First-principles data

[MACE-MPA-0 (machine-learned potential)] Co₃NiCu₂ [Amm2, orthorhombic]: bulk modulus = 173 GPa
[DFT-HSE06] Re3Si [Fm-3m]: bulk modulus = 351 GPa